Simulation summary

crystal, space group, method, ΔHf [eV atom⁻¹]
rhombohedral Al4CoNi, R-3m, LDA, -0.42
MgCr2Si2O8, P-3c1, PBE+U, -2.66